r²SCAN predicts that Pd2PtGe2 (Cmc21) has a colour CIELAB (L*) of 79, a colour CIELAB (a*) of 0.00, a colour CIELAB (b*) of 7 and a colour CIELAB (C*) of 7.